Calculated properties

Within DFT-r2SCAN, MgFe9Ga2 in P-3m1 is found to have an enthalpy of formation of 0.0 eV atom⁻¹.
Within DFT-r2SCAN, LaFe4Si2 in I4/mcm is found to have a highest magnetic moment on any atom of 2.47 μB, a magnetic polarization J of 1.05 T, a Fermi-level spin polarization magnitude of 17 % and an energy of the lowest non-ferromagnetic order relative to the ferromagnetic state of 12 meV per magnetic atom.
Within r²SCAN+rVV10, Cu3Ge2Sb5 in I-43m is found to have an enthalpy of formation of 0.3 eV atom⁻¹.
Within r²SCAN+rVV10, HfOs in Pm-3m is found to have an enthalpy of formation of -0.8 eV atom⁻¹. In experiments on it, the formation enthalpy is -93.4 kJ/mol.
Sr3Fe3N5 in P-1 was studied in DFT-r2SCAN, where its shear modulus G equals 46 GPa and its tensile modulus equals 119 GPa.
Within r²SCAN, quasi-harmonic to first order, Sc16RuGa6Al9 in Fm-3m is found to have an α_V/3 at room temperature (r2SCAN) of 13.3 ×10⁻⁶ K⁻¹, an average linear thermal expansion coefficient from 300 to 1000 K calculated with r2SCAN of 14.3 ×10⁻⁶ K⁻¹, an average Grüneisen parameter at room temperature (r2SCAN) of 1.61 and a thermal pressure coefficient αK_T at room temperature calculated with r²SCAN of 3.29 MPa/K.
Within DFT-HSE06, lithium arsenate in Pmn21 is found to have a computed min. direct gap of 6.65 eV.
Li2HgTe2 in I-42d was studied in DFT-HSE06, where its computed E_gap equals 1.7 eV.
Within DFT-r2SCAN, Y3SiN4F in P63mc is found to have an enthalpy of formation of -2.1 eV atom⁻¹.
K3BiCd2O6 in C2/m was studied in r²SCAN+rVV10, where its shear modulus G equals 43 GPa and its tensile modulus equals 111 GPa.
Ca2RuSbO7 in Imma was studied in DFT-r2SCAN, where its K_0 equals 159 GPa.
Within r²SCAN with spin-orbit coupling in second variation, FeCr3TiTe6 in R3 is found to have an orbital magnetic moment of the most magnetic atom (r2SCAN) of 0.018 μB.